hexagonal boron nitride, H_i–Mg_B, at the measured lattice, charge +1, spin 1/2, about C1 symmetry, nucleus: B with 3 N at 1.44 to 1.45 Å, 1.44 Å from the atom with the most spin
functional: HSE06 hybrid DFT
remark: in a test radical the isotropic part was over 25% off the all-electron value
smallest-magnitude principal value of the ¹¹B hyperfine tensor: -3.72 MHz
intermediate-magnitude principal value of A(¹¹B): -16.8 MHz
largest-magnitude principal value of A(¹¹B): -20.2 MHz
core-polarization contribution to the ¹¹B isotropic hyperfine coupling constant: 0.31 MHz